Simulation summary

| Compound | Symmetry | Case | Theory | Remark | Result | expt. |
|---|---|---|---|---|---|---|
| C10H11NTe | P-1 | - | optPBE-vdW | - | calculated Eg (direct) 2.833 eV | - |
| orthorhombic AuRhMg₄ | Cmmm | - | SCAN | - | electronic DOS in a window of about ±0.2 eV centered on the Fermi energy 0.382 states/eV per atom | - |
| tetragonal PdRu₂Co | P4/mmm | - | DFT-r2SCAN | doubtful | net magnetization 0.7 μB/atom | - |
| tetragonal SnIn₃Ni₁₂ | P4/mmm | - | SevenNet-l3i5 (machine-learned potential) | - | formation enthalpy -0.1 eV per atom | - |
| double perovskite AgKCs₂F₆ | - | - | DFT-r2SCAN | doubtful: the average over energy may be far from the value at the Fermi level itself, and can even change the other way | electronic DOS in a window of about ±0.2 eV centered on the Fermi energy 1.046 states/eV per atom | - |
| monoclinic C₈H₆N₂S₆ | P2₁/c | - | rVV10 | - | average electron effective mass 0.65 m₀ | - |
| orthorhombic Al₄InP₄As | Imm2 | - | SevenNet-l3i5 (machine-learned potential) | - | min. optical phonon freq. at Γ (imag. as negative) 63.76 cm^-1 | - |
| S | Pnnm | at 3 GPa | HSEsol | - | calculated Eg 2.6 eV | S (orthorhombic, Fddd) at ambient pressure: band gap 2.6 eV |